a mean-field microkinetic model on r2SCAN+rVV10//rev-vdW-DF2 (worse than guessing on published processes) predicts that thermal ALD of CoSi on Co/Si-terminated CoSi(100) using Co(CH$_2$CHCH$_2$)(CO)$_3$, SiCl$_4$ and H$_2$ in sequence (doses: 10 Pa for 2 s then 100 Pa for 10 s then 100 Pa for 10 s, with 5 s purges) (remark: this model missed its lab check; growth from the precursor alone may be false; the model has no sink for the precursor's carbon, so any that stays limits growth; the slab's lower magnetic state isn't used; self-limited growth, off the film's composition, with solid SiO2 favoured) has a net Co deposition per ALD cycle at 200 °C of 4.0 atoms/nm² and a net Si deposition per ALD cycle at 200 °C of 0.25 atoms/nm².
a mean-field microkinetic model on optB88-vdW//rev-vdW-DF2 (worse than guessing on published processes) predicts that thermal ALD of CoSi2 on Si-terminated CoSi2(111) from Co(acac)3, then Si2H6 (doses: 10 Pa for 2 s then 100 Pa for 10 s, with 5 s purges, acac: acetylacetonate) (remark: this model missed its lab check; growth from the precursor alone may be false; the model has no sink for the precursor's carbon, so any that stays limits growth; no growth of CoSi2, with solid SiO2 favoured; that may be false, as this functional puts deposition too far uphill) has a net Co deposition per ALD cycle at 100 °C of 0.00 atoms/nm² and a net Si deposition per ALD cycle at 100 °C of 0.00 atoms/nm².